Simulation summary

When diffusion of Co-site W via Co vacancies in fluorite-type cobalt disilicide (Fm$\bar{3}$m, #225) (path: the lowest for long-range travel) is calculated with DFT (PBEsol) (remark: not checked against measurements), the migration barrier at a hydrostatic volumetric strain of -1.5% is 2.668 eV, the migration barrier at a hydrostatic volumetric strain of +1.5% is 2.488 eV, the migration energy at -2% biaxial strain in the (001) plane for the most favorable orientation is 2.462 eV, the migration energy at +2% biaxial strain in the (001) plane for the most favorable orientation is 2.410 eV, the minimum hopping barrier among orientations at ε = -1% under uniaxial stress σ ∥ [100] is 2.561 eV and the minimum hopping barrier among orientations at ε = +1% under uniaxial stress σ ∥ [100] is 2.497 eV. When the gas-phase reaction AlMe3 + H2S → AlMe2(SH) + CH4 is calculated with transition-state theory on PBE0-D3(BJ) (remark: not checked against measurements; the barrier from the reactants' complex may be much higher), the log10 k$_{eff}$ (s⁻¹) per molecule at 100 Pa co-reactant pressure and 200 °C is 2.2, the log10 k$_{eff}$ (s⁻¹) per molecule at 100 Pa co-reactant pressure and 300 °C is 2.4 and the log10 k$_{eff}$ (s⁻¹) per molecule at 100 Pa co-reactant pressure and 400 °C is 2.5.